Computed values

compound & method & specific surface energy [J m⁻²] \\
\hline
(110) cubic Sn₂K₂O₃ surface & r2SCAN+rVV10 & 0.67 \\